Calculated properties

Crystal & Space group & System & Theory & Remark & Result \\
\hline
amorphous In-Ga-O with In:Ga = 1:1 & - & Ga atom (bonded to 4 O; 3.03 Å from the defect) at an O vacancy with one H 2.6 Å away (charge -1; as H on metal; the missing O was bonded to 2 In and 1 Ga; the metals nearest to the vacant site are Ga at 1.6 Å, In at 1.9 Å, In at 2.0 Å, Ga at 3.6 Å and In at 3.7 Å) & LAK on r2SCAN geometries & such values missed their lab check; a learned potential made the glass; metals trap two of the electrons, and in HSE06 such forms are almost never as stable as charge +1 & ⁷¹Ga quadrupolar coupling constant C_Q -8.0 MHz \\
CoSi & P213 & interstitial B, most stable site, B next to 3 Si and 4 Co, B taken from B2H6 with release of H2 & RPBE on rescaled r2SCAN geometries & not checked against measurements & solution energy without ZPE correction 2.78 eV; impurity solution energy after r2SCAN zero-point correction 2.48 eV \\